Calculated properties

When the C–F complex (C_O–F_O) in alpha-Al₂O₃ (space group R3̄c) (charge +1, spin 1, about C1 symmetry, nucleus: Al with 5 O at 1.82 to 2.09 Å and 1 C at 2.10 Å, 2.1 Å from the atom with the most spin) is calculated with r2SCAN on HSE06 geometries (remark: the ground state is unsure), the net spin on the atom (in its Voronoi cell) is 0.049 electrons.
When the Mg–Si complex (Mg_Hf–Si_Hf) in HfZrO₄ (space group Pc) (polar orthorhombic phase, Hf and Zr in alternate (001) planes, charge -1, spin 1/2, about C1 symmetry, nucleus: Hf with 7 O at 2.04 to 2.20 Å, 2.04 Å from the atom with the most spin) is calculated with HSE06 (remark: this charge is never the stable one), the net spin on the atom (in its Voronoi cell) is -0.017 electrons, the net s spin on the atom (in its PAW sphere) is -0.001 electrons, the net p spin on the atom (in its PAW sphere) is -0.001 electrons and the net d spin on the atom (in its PAW sphere) is -0.017 electrons.
When a Pd dopant on a Zr site (Pd_Zr) in monoclinic ZrO₂ (space group P2₁/c) (charge +1, spin 1/2, about C1 symmetry, nucleus: Zr with 7 O at 2.03 to 2.39 Å, 2.39 Å from the atom with the most spin) is calculated with PBEsol on HSE06 geometries (remark: a lower, rearranged state exists), the net spin on the atom (in its Voronoi cell) is -0.008 electrons.
We ran r2SCAN on HSE06 geometries on the P–vacancy complex (P_Si–V_Si) in 3C-SiC (space group F4̄3m) (3C polytype, charge 0, spin 3/2, about Cs symmetry, nucleus: C with 1 P at 1.75 Å and 2 Si at 1.86 Å, 3.4 Å from the atom with the most spin) and found that its net spin on the atom (in its Voronoi cell) is 0.387 electrons.
We ran r2SCAN on HSE06 geometries on the C–S complex (C_B–S_N) in BN (space group F4̄3m) (charge +1, spin 1/2, about C3v symmetry, nucleus: C with 3 N at 1.46 Å and 1 S at 1.99 Å, part of the defect and with the most spin) and found that its net spin on the atom (in its Voronoi cell) is 0.491 electrons.
When the Al–vacancy complex (Al_Mg–V_Mg) in MgO (charge +1, spin 1, about C2v symmetry, nucleus: Mg with 6 O at 2.05 to 2.14 Å, 2.14 Å from the atom with the most spin, mean of 4 alike) is calculated with HSE06, the net spin on the atom (in its Voronoi cell) is -0.005 electrons, the net s spin on the atom (in its PAW sphere) is -0.001 electrons, the net p spin on the atom (in its PAW sphere) is -0.001 electrons and the net d spin on the atom (in its PAW sphere) is -0.001 electrons.
When Si on Y's site in cubic Y2O3 (space group Ia-3) (charge +2, spin 1/2, on the Y site with 6 O at a mean 2.28 Å, about C1 symmetry, nucleus: Si with 4 O at 1.68 to 1.69 Å, part of the defect, 2.97 Å from the atom with the most spin) is calculated with DD-PBE0 on HSE06 geometries, the net spin on the atom (in its Voronoi cell) is -0.003 electrons.
We ran PBEsol on HSE06 geometries on a Pd dopant on a Hf site (Pd_Hf) in m-HfO₂ (charge -3, spin 1/2, about C1 symmetry, nucleus: Pd with 4 O at 2.09 to 2.26 Å, part of the defect and with the most spin) and found that its net spin on the atom (in its Voronoi cell) is 0.674 electrons.
We ran PBEsol on HSE06 geometries on Mn on In's site in zinc-blende InP (space group F-43m) (charge -1, spin 5/2, about Td symmetry, nucleus: P with 1 Mn at 2.48 Å and 3 In at 2.54 Å, 2.48 Å from the atom with the most spin, mean of 4 alike) and found that its net spin on the atom (in its Voronoi cell) is 0.047 electrons.
We ran PBEsol on HSE06 geometries on the Sc–Y complex (Sc_Al–Y_Al) in AlN (charge -1, spin 1/2, about C1 symmetry, nucleus: Y with 5 N at 2.15 to 3.00 Å, part of the defect, 3.05 Å from the atom with the most spin) and found that its net spin on the atom (in its Voronoi cell) is 0.184 electrons.
When the In–In complex (In_Sn–In_Sn) in tetragonal rutile SnO₂ (charge 0, spin 1, about Cs symmetry, nucleus: Sn with 6 O at 2.01 to 2.16 Å, 5.13 Å from the atom with the most spin) is calculated with DD-PBE0 on HSE06 geometries, the net spin on the atom (in its Voronoi cell) is -0.006 electrons.
When a Hf dopant on a Ga site (Hf_Ga) in GaP (charge -1, spin 1, about C3v symmetry, nucleus: P with 3 Ga at 2.34 Å and 1 Hf at 2.48 Å, 2.48 Å from the atom with the most spin, mean of 3 alike) is calculated with r2SCAN on HSE06 geometries, the net spin on the atom (in its Voronoi cell) is 0.073 electrons.
When a Sb dopant on a Hf site (Sb_Hf) in hafnon (HfSiO₄) (charge 0, spin 1/2, about D2d symmetry, nucleus: Hf with 8 O at 2.11 to 2.26 Å, 6.59 Å from the atom with the most spin, mean of 4 alike) is calculated with PBEsol on HSE06 geometries (remark: this charge is never the stable one), the net spin on the atom (in its Voronoi cell) is 0.002 electrons.
When the Al–C complex (Al_C–Cᵢ) in cubic diamond (C) (charge -2, spin 1/2, about Cs symmetry, nucleus: C with 4 C at 1.50 to 1.56 Å, 2.17 Å from the atom with the most spin, mean of 2 alike) is calculated with r2SCAN on HSE06 geometries, the net spin on the atom (in its Voronoi cell) is 0.033 electrons.
We ran DD-PBE0 on HSE06 geometries on the P–Sn complex (P_Si–Sn_Si) in low quartz (SiO₂) (charge 0, spin 1/2, about C1 symmetry, nucleus: Sn with 4 O at 1.96 to 2.17 Å, part of the defect and with the most spin) and found that its net spin on the atom (in its Voronoi cell) is 0.495 electrons.
We ran r2SCAN on HSE06 geometries on Sn on Si's site next to interstitial Cu in diamond cubic Si (space group Fd-3m) (charge 0, spin 1/2, about C2v symmetry, nucleus: Si with 4 Si at 2.36 to 2.38 Å and 1 Cu at 2.77 Å, 2.77 Å from the atom with the most spin) (remark: probably depends on the cell's size) and found that its net spin on the atom (in its Voronoi cell) is 0.013 electrons.